First-principles data

Compound  Case  Theory  Remark  Result
Langmuir–Hinshelwood step cyclo[C(CH2)CHCHCHCH](a) + O(a) → cyclo[C(CH)CHCHCHCH](a) + OH(a) over Ir(100)  -  harmonic transition-state theory on rev-vdW-DF2  this method missed its lab check on barriers  200 °C forward rate constant per site at unit coverages, log10(k/s⁻¹) 0.9; 300 °C forward rate constant per site at unit coverages, log10(k/s⁻¹) 2.9; 400 °C forward rate constant per site at unit coverages, log10(k/s⁻¹) 4.4; log10 kb (s⁻¹ per site, unit coverages) at 300 °C 3.5
the reaction SiH3N(CH3)2* → N(CH3)2* + SiH3* on Mo(111)  -  harmonic transition-state theory on rev-vdW-DF2  this method missed its lab check on barriers; it probably has a faster way to split; no saddle was found on the path  log10(kf/s⁻¹) at 200 °C 10.4; log10(kf/s⁻¹) at 300 °C 10.9; log10(kf/s⁻¹) at 400 °C 11.2; log10 kb (s⁻¹ per site, unit coverages) at 300 °C -1.7; log10 of the reaction probability per incident gas molecule at 300 °C 0.0
reaction Rh(EtCp)(cod)* → Rh(cod)* + (EtCp)* on Rh(211) precovered with 7.3 CO per nm²  1.78 nm² cell, cod: 1,5-cyclooctadiene  harmonic transition-state theory on rev-vdW-DF2  this method missed its lab check on clean surfaces' barriers; may be too fast, as any rise to the separated fragments isn't counted  log10(kf/s⁻¹) at 200 °C 6.0; log10(kf/s⁻¹) at 300 °C 7.2; log10(kf/s⁻¹) at 400 °C 8.1; common logarithm of the reaction probability per surface collision from the gas phase at 300 °C, layer blocking not included 0.0
reaction MoH2Cp2* → MoHCp2* + H* on Si-terminated tetragonal MoSi2(112) precovered with 4.8 I per nm²  periodic surface cell of 1.65 square nanometres  harmonic transition-state theory on RPBE//rev-vdW-DF2  the surface itself rearranges; the layer rearranges into a higher form than its reference, and a lower one may exist; may be too fast, as any rise to the separated fragments isn't counted; the reactant is unbound in this method, so this means little  log10(kf/s⁻¹) at 200 °C 5.0; log10(kf/s⁻¹) at 300 °C 6.4; log10(kf/s⁻¹) at 400 °C 7.3
the reaction CH2C(O)CHCC* → CHC(O)CHCC* + H* on Al/Ru-terminated RuAl(110)  -  harmonic transition-state theory on r2SCAN+rVV10//rev-vdW-DF2  the same calculation in rev-vdW-DF2 missed its lab check on barriers; the slab's lower magnetic state isn't used  log10(kf/s⁻¹) at 200 °C 7.0; log10(kf/s⁻¹) at 300 °C 8.1; log10(kf/s⁻¹) at 400 °C 8.8; log10 kb (s⁻¹ per site, unit coverages) at 300 °C 6.4
the reaction Ru(cyclo[CH2CHCHCHCHCH])(CO)3* → Ru(CO)3* + cyclo[CH2CHCHCHCHCH]* on Ru(10-11)  -  harmonic transition-state theory on RPBE//rev-vdW-DF2  an adsorbate's ring lies on the surface, and has nearly left its metal; the barrier may be too low, as DFT didn't follow the whole path; the barrier may be far too high, as the path may not begin at the reactant's lowest pose  log10(kf/s⁻¹) at 200 °C 9.5; log10(kf/s⁻¹) at 300 °C 10.2; log10(kf/s⁻¹) at 400 °C 10.7
reaction SiH3Cl* → SiH3* + Cl* on Si-terminated PtSi(011) (axes b < a < c) precovered with 15.8 Si per nm²  periodic surface cell of 1.58 square nanometres  harmonic transition-state theory on optB88-vdW//rev-vdW-DF2  the same calculation in rev-vdW-DF2 missed its lab check on clean surfaces' barriers; the search may have missed a lower arrangement of the layer  log10(kf/s⁻¹) at 200 °C 5.6; log10(kf/s⁻¹) at 300 °C 6.6; log10(kf/s⁻¹) at 400 °C 7.3; log10 of the reaction probability per incident gas molecule at 300 °C -4.7
chlorine transfer from cyclo[C(CH3)(SiCl2)CHCHCHCH]* to the Sc/Si-terminated ScSi(010) surface (forming cyclo[C(CH3)(SiCl)CHCHCHCH]* + Cl*, axes c < a < b)  -  harmonic transition-state theory on optB88-vdW//rev-vdW-DF2  the same calculation in rev-vdW-DF2 missed its lab check on barriers; the saddle is mainly another motion than the bond's breaking; further bonds break past the saddle  log10(kf/s⁻¹) at 200 °C 11.2; log10(kf/s⁻¹) at 300 °C 11.5; log10(kf/s⁻¹) at 400 °C 11.7
elementary step SiH4* → SiH3* + H* on the Co/Si-terminated CoSi(100) surface precovered by 1.3 iPr-amd nm⁻²  1.56 nm² cell, iPr-amd: N,N'-diisopropylacetamidinate  harmonic transition-state theory on optB88-vdW//rev-vdW-DF2  the same calculation in rev-vdW-DF2 missed its lab check on clean surfaces' barriers; it may split as it lands; the saddle has no imaginary mode on a rigid slab; the saddle is mainly another motion than the bond's breaking  log10(kf/s⁻¹) at 200 °C 11.9; log10(kf/s⁻¹) at 300 °C 12.0; log10(kf/s⁻¹) at 400 °C 12.1
the reaction NbF5* → NbF4* + F* on Si-terminated NbSi2(10-12) precovered with 13.7 Si per nm²  1.53 nm² cell  harmonic transition-state theory on RPBE//rev-vdW-DF2  a ligand has nearly left the adsorbed molecule; the layer has a lower arrangement that the search missed; may be too fast, as any rise to the separated fragments isn't counted  log10(kf/s⁻¹) at 200 °C 12.8; log10(kf/s⁻¹) at 300 °C 12.8; log10(kf/s⁻¹) at 400 °C 12.7
the reaction Co(Me-amd)2* → Co(CH3NC(CH2)NCH3)(Me-amd)* + H* on Si-terminated CoSi2(111) precovered with 5.4 CH3 per nm²  1.49 nm² cell, Me-amd: N,N'-dimethylacetamidinate  harmonic transition-state theory on optB88-vdW//rev-vdW-DF2  the same calculation in rev-vdW-DF2 missed its lab check on clean surfaces' barriers; the surface itself rearranges; an adsorbed state may be short-lived; may be too fast, as any rise to the separated fragments isn't counted  log10(kf/s⁻¹) at 200 °C -0.3; log10(kf/s⁻¹) at 300 °C 1.9; log10(kf/s⁻¹) at 400 °C 3.4
transfer of a N(CH3)2 ligand from adsorbed Al(N(CH3)2)2(EtCp) to the Al-terminated NiAl(100) surface, leaving Al(N(CH3)2)(EtCp)*  -  harmonic transition-state theory on RPBE//rev-vdW-DF2  an adsorbate's ring lies on the surface, and has nearly left its metal  log10(kf/s⁻¹) at 200 °C 5.7; log10(kf/s⁻¹) at 300 °C 7.1; log10(kf/s⁻¹) at 400 °C 8.1; log10 kb (s⁻¹ per site, unit coverages) at 300 °C 3.1
decomposition of adsorbed Si(CH3)2(OC(CH3)(CHC(CH3)(O))) to adsorbed acetylacetonate and adsorbed Si(CH3)2 on Pt(111)  acac: acetylacetonate  harmonic transition-state theory on r2SCAN+rVV10//rev-vdW-DF2  the same calculation in rev-vdW-DF2 missed its lab check on barriers  log10(kf/s⁻¹) at 200 °C 5.8; log10(kf/s⁻¹) at 300 °C 7.4; log10(kf/s⁻¹) at 400 °C 8.5; log10 kb (s⁻¹ per site, unit coverages) at 300 °C 10.5
reaction SiF2* → SiF* + F* on Si-terminated ZrSi2(021) (axes c < a < b)  -  harmonic transition-state theory on optB88-vdW//rev-vdW-DF2  the same calculation in rev-vdW-DF2 missed its lab check on barriers; the barrier may be too low, as DFT didn't follow the whole path  log10(kf/s⁻¹) at 200 °C 5.8; log10(kf/s⁻¹) at 300 °C 7.0; log10(kf/s⁻¹) at 400 °C 7.8; log10 kb (s⁻¹ per site, unit coverages) at 300 °C 5.5; log10 of the reaction probability per incident gas molecule at 300 °C 0.0
reaction Zr(CH3NCH2)(N(CH3)2)3* → Zr(N(CH3)2)3* + CH3NCH2* on Al-terminated D023-ZrAl3(110)  -  harmonic transition-state theory on RPBE//rev-vdW-DF2  -  log10(kf/s⁻¹) at 200 °C 1.9; log10(kf/s⁻¹) at 300 °C 3.8; log10(kf/s⁻¹) at 400 °C 5.0; log10 kb (s⁻¹ per site, unit coverages) at 300 °C 3.6
reaction Ti(CH3)2Cp2* → Ti(CH3)Cp2* + CH3* on N/Ti-terminated TiN(100)  -  harmonic transition-state theory on optB88-vdW//rev-vdW-DF2  the same calculation in rev-vdW-DF2 missed its lab check on barriers; the barrier may be too low, as DFT didn't follow the whole path  log10(kf/s⁻¹) at 200 °C 9.1; log10(kf/s⁻¹) at 300 °C 9.7; log10(kf/s⁻¹) at 400 °C 10.2; log10 kb (s⁻¹ per site, unit coverages) at 300 °C 4.7; log10 of the reaction probability per incident gas molecule at 300 °C 0.0
surface reaction Si2H6(a) → SiH3SiH2(a) + H(a) on the Si termination of TiSi(210) (unit cell axes b < c < a)  -  harmonic transition-state theory on rev-vdW-DF2  this method missed its lab check on barriers; an adsorbate has partly split; the barrier may be far too high, as the path may not begin at the reactant's lowest pose; no saddle, as the path falls straight to the products  log10(kf/s⁻¹) at 200 °C 10.2; log10(kf/s⁻¹) at 300 °C 10.7; log10(kf/s⁻¹) at 400 °C 11.0
the reaction HfH(cyclo[CCHCHCHCH])* → Hf(cyclo[CCHCHCHCH])* + H* on Hf/N-terminated HfN(100)  -  harmonic transition-state theory on r2SCAN+rVV10//rev-vdW-DF2  the same calculation in rev-vdW-DF2 missed its lab check on barriers  log10(kf/s⁻¹) at 200 °C -1.1; log10(kf/s⁻¹) at 300 °C 1.4; log10(kf/s⁻¹) at 400 °C 3.2; log10 kb (s⁻¹ per site, unit coverages) at 300 °C 8.3
surface decomposition of C2H2* to CHC* + H* on the Al termination of Ni2Al3(10-11)  -  harmonic transition-state theory on optB88-vdW//rev-vdW-DF2  the same calculation in rev-vdW-DF2 missed its lab check on barriers  log10(kf/s⁻¹) at 200 °C -2.4; log10(kf/s⁻¹) at 300 °C 0.4; log10(kf/s⁻¹) at 400 °C 2.3; log10 kb (s⁻¹ per site, unit coverages) at 300 °C 4.6; log10 of the reaction probability per incident gas molecule at 300 °C 0.0
the reaction Al(acac)(CH3)2* → Al(CH3)2* + acac* on Al/Cu-terminated η2-CuAl(001) (axes b < c < a)  acac: acetylacetonate  harmonic transition-state theory on optB88-vdW//rev-vdW-DF2  the same calculation in rev-vdW-DF2 missed its lab check on barriers; only an estimate, as no saddle converged  log10(kf/s⁻¹) at 200 °C -0.8; log10(kf/s⁻¹) at 300 °C 1.9; log10(kf/s⁻¹) at 400 °C 3.8; log10 kb (s⁻¹ per site, unit coverages) at 300 °C 8.6; log10 of the reaction probability per incident gas molecule at 300 °C 0.0
splitting of adsorbed Al(CH3)2Cl into adsorbed Al(CH3)2 and one chlorine adatom on Al-terminated Al3Ta(110) with aluminum predeposited at an areal density of 17.2 atoms/nm²  periodic surface cell of 1.4 square nanometres  harmonic transition-state theory on RPBE//rev-vdW-DF2  -  log10(kf/s⁻¹) at 200 °C 9.5; log10(kf/s⁻¹) at 300 °C 9.9; log10(kf/s⁻¹) at 400 °C 10.3; log10 kb (s⁻¹ per site, unit coverages) at 300 °C 11.1; log10 of the reaction probability per incident gas molecule at 300 °C -5.8
CH2CCHNCH2* → CH2CCHNCH* + H* on Al/Cu-terminated θ-CuAl2(101)  -  harmonic transition-state theory on r2SCAN+rVV10//rev-vdW-DF2  the same calculation in rev-vdW-DF2 missed its lab check on barriers  log10(kf/s⁻¹) at 200 °C 3.2; log10(kf/s⁻¹) at 300 °C 5.0; log10(kf/s⁻¹) at 400 °C 6.3; log10 kb (s⁻¹ per site, unit coverages) at 300 °C 5.9; log10 of the reaction probability per incident gas molecule at 300 °C 0.0
*CH3OH → *CH2OH + *H on the Si/Ti-terminated Ti5Si3(0001) facet  -  harmonic transition-state theory on rev-vdW-DF2  this method missed its lab check on barriers; the program warned about an electronic state  log10(kf/s⁻¹) at 200 °C 6.6; log10(kf/s⁻¹) at 300 °C 7.6; log10(kf/s⁻¹) at 400 °C 8.2; log10 kb (s⁻¹ per site, unit coverages) at 300 °C -7.5; log10 of the reaction probability per incident gas molecule at 300 °C -0.1
the reaction TiCpCl3* → TiCpCl2* + Cl* on Si-terminated C54-TiSi2(111) precovered with 5.1 I per nm²  1.36 nm² cell  harmonic transition-state theory on r2SCAN+rVV10//rev-vdW-DF2  the same calculation in rev-vdW-DF2 missed its lab check on clean surfaces' barriers; may be too fast, as any rise to the separated fragments isn't counted  log10(kf/s⁻¹) at 200 °C 5.8; log10(kf/s⁻¹) at 300 °C 6.8; log10(kf/s⁻¹) at 400 °C 7.6
surface reaction CH3OH(a) → CH3O(a) + H(a) on the Si termination of HfSi(210) (unit cell axes b < c < a)  -  harmonic transition-state theory on r2SCAN+rVV10//rev-vdW-DF2  the same calculation in rev-vdW-DF2 missed its lab check on barriers  log10(kf/s⁻¹) at 200 °C 8.3; log10(kf/s⁻¹) at 300 °C 9.1; log10(kf/s⁻¹) at 400 °C 9.7; log10 kb (s⁻¹ per site, unit coverages) at 300 °C 2.8; log10 of the reaction probability per incident gas molecule at 300 °C 0.0
Si3H8(a) → SiH3SiHSiH3(a) + H(a) on Si-terminated t-WSi2(112) predosed to a coverage of 6.4 Br atoms/nm²  periodic surface cell of 1.24 square nanometres  harmonic transition-state theory on RPBE//rev-vdW-DF2  the surface itself rearranges; the layer has a lower arrangement that the search missed; the layer rearranges into a higher form than its reference, and a lower one may exist; the reactant is unbound in this method, so this means little  log10(kf/s⁻¹) at 200 °C -9.7; log10(kf/s⁻¹) at 300 °C -6.0; log10(kf/s⁻¹) at 400 °C -3.5
reaction CO* → C* + O* on Si-terminated Mo3Si(110) precovered with 3.0 CO per nm²  periodic surface cell of 1.35 square nanometres  harmonic transition-state theory on rev-vdW-DF2  this method missed its lab check on clean surfaces' barriers  log10(kf/s⁻¹) at 200 °C -7.0; log10(kf/s⁻¹) at 300 °C -3.7; log10(kf/s⁻¹) at 400 °C -1.4; log10 kb (s⁻¹ per site, unit coverages) at 300 °C 1.5
dmap* + H2O2* → Hdmap* + OOH* on Cu(111)  Hdmap: 1-dimethylamino-2-propanol, dmap: 1-dimethylamino-2-propoxide  harmonic transition-state theory on optB88-vdW//rev-vdW-DF2  the same calculation in rev-vdW-DF2 missed its lab check on barriers  200 °C forward rate constant per site at unit coverages, log10(k/s⁻¹) 11.1; 300 °C forward rate constant per site at unit coverages, log10(k/s⁻¹) 11.4; 400 °C forward rate constant per site at unit coverages, log10(k/s⁻¹) 11.7; log10 kb (s⁻¹ per site, unit coverages) at 300 °C 13.1
the reaction AlH3(N(CH3)3)* → AlH2(N(CH3)3)* + H* on Al/Co-terminated CoAl(110) precovered with 6.6 Cl per nm²  0.91 nm² cell  harmonic transition-state theory on optB88-vdW//rev-vdW-DF2  the same calculation in rev-vdW-DF2 missed its lab check on clean surfaces' barriers; the layer rearranges into a higher form than its reference, and a lower one may exist; may be too fast, as any rise to the separated fragments isn't counted  log10(kf/s⁻¹) at 200 °C 11.6; log10(kf/s⁻¹) at 300 °C 11.9; log10(kf/s⁻¹) at 400 °C 12.1; common logarithm of the reaction probability per surface collision from the gas phase at 300 °C, layer blocking not included 0.0